First-principles data

We ran rev-vdW-DF2 on the band of the antisymmetric deformation of CH3 bonded to Si (mixed with the umbrella of CH3 bonded to N; the higher in wavenumber of 2 such; 3 modes per cell) at the reacting site after the step SiMe3* → SiMe2* + Me* (earlier: SiMe3(NMe2) dissociates at its bond to NMe2) on clean Ru(0001) (A$_{cell}$ = 1.0 nm²) (remark: not checked against measurements; the product may have lower forms) and found that its IR band intensity per simulation cell (electric field along the surface normal) is 0.5 km/mol. We ran DFT (PBEsol) on the band of the Si-O stretch of OH bonded to Si (mixed with the bend of OH bonded to Si; motion of the slab's own bonds; the higher in wavenumber of 2 such; one mode per cell) at the reacting site before the step O-SiMe3* + SiH(NMe2)3 → O-SiH(NMe2)2* + SiMe3(NMe2) (earlier: SiMe3(NMe2) binds at O-H and loses NMe2 as HNMe2) on α-cristobalite SiO2(101) with 4.9 single silanols per nm² (1.6 nm² cell) (remark: not checked against measurements; rough, from few k-points) and found that its absolute IR intensity A per cell (E ∥ surface, both directions summed) is 39 km/mol.